Q: What does r²SCAN give for the neutral point defect Mg_Ga (9-fold site) in BaMg₆Ga₄ [P6̄m2, No. 187] (simulation box of 33 atoms)?
A: The mean outward displacement of first-shell atoms from the defect site is 0.089 Å and the maximum host-atom displacement Δr_max is 0.100 Å.

Q: What does r2SCAN+D3(BJ) give for the neutral point defect V_S in AlPS₂Se₂ [P222, No. 16] (simulation box of 24 atoms)?
A: The mean outward displacement of first-shell atoms from the defect site is -0.025 Å and the maximum host-atom displacement Δr_max is 0.423 Å.

Q: What does r²SCAN give for the neutral point defect V_Cs in Cs₂Pt₂NiSe₄ [Fmmm, No. 69] (simulation box of 36 atoms)?
A: The mean outward displacement of first-shell atoms from the defect site is -0.026 Å and the maximum host-atom displacement Δr_max is 0.263 Å.

Task: estimate the r²SCAN result for the neutral point defect V_Ir (site 4 of 5) in ScHf₃Ir₁₂ [P4/mmm, No. 123] (simulation box of 32 atoms).
Answer: mean outward displacement of first-shell atoms from the defect site -0.021 Å and maximum host-atom displacement Δr_max 0.134 Å

Task: estimate the r²SCAN result for a neutral Ga vacancy (next to 4 As) in Ga4As3Sb [Pmm2] (32-atom cell).
Answer: mean outward displacement of first-shell atoms from the defect site -0.102 Å and maximum host-atom displacement Δr_max 0.203 Å

Task: estimate the r²SCAN result for the neutral point defect V_Si in dipalladium silicide [P4/nmm, No. 129] (simulation box of 24 atoms).
Answer: mean outward displacement of first-shell atoms from the defect site 0.053 Å and maximum host-atom displacement Δr_max 0.187 Å

Q: What does r2SCAN+rVV10 give for a neutral Te-on-Se antisite in Mo2S2SeTe [R3m] (24-atom cell)?
A: The mean outward displacement of first-shell atoms from the defect site is 0.048 Å and the maximum host-atom displacement Δr_max is 0.053 Å.

Q: What does HSE give for the neutral point defect V_S (site 3 of 3) in Ba₂HfS₄ [P2₁/m, No. 11] (simulation box of 28 atoms)?
A: The mean outward displacement of first-shell atoms from the defect site is 0.000 Å and the maximum host-atom displacement Δr_max is 0.949 Å.

Q: What does r2SCAN+rVV10 give for the neutral point defect V_P (next to 2 B) in GaB₃N₂P₂ [Cm, No. 8] (simulation box of 32 atoms) (remark: doubtful: the result may have an error that comes from the set-up or the analysis)?
A: The mean outward displacement of first-shell atoms from the defect site is 0.133 Å.

Q: What does r²SCAN give for a neutral Ti-on-Zr antisite (site 1 of 2) in MgZrTiO5 [Cm] (48-atom cell)?
A: The mean outward displacement of first-shell atoms from the defect site is -0.088 Å and the maximum host-atom displacement Δr_max is 0.166 Å.

Q: What does r²SCAN give for a neutral Sb vacancy in YPd2Sb [P63/mmc] (32-atom cell)?
A: The mean outward displacement of first-shell atoms from the defect site is -0.046 Å and the maximum host-atom displacement Δr_max is 0.093 Å.

Q: What does r²SCAN give for the neutral point defect V_Ga (5-fold site) in La₂Rh₄ZnGa₃ [P4̄m2, No. 115] (simulation box of 30 atoms)?
A: The mean outward displacement of first-shell atoms from the defect site is -0.439 Å and the maximum host-atom displacement Δr_max is 1.261 Å.